Compound  System  Functional  Remark  Core-level Ru 3d5/2 binding-energy shift (relative to the substrate's own line) [eV]  Initial-state part of the Ru 3d5/2 shift (relative to the substrate's own line) [eV]  Final-state (screening) part of the Ru 3d5/2 shift (relative to the substrate's own line) [eV]
clean RuAl(110) slab  surface Ru atom (bonded to 6 Al and 4 Ru, and to Cl of the adsorbate; 0.2 Å above the adsorbate-free surface's top heavy atom; one of 4 alike) beside intact adsorbed HfCl4, at a coverage of 1.00/nm²  r2SCAN ΔSCF on r2SCAN+rVV10 geometries  its lab check passed, but had no case like this; at best metastable, as a reacted form is lower  0.20  0.32  -0.12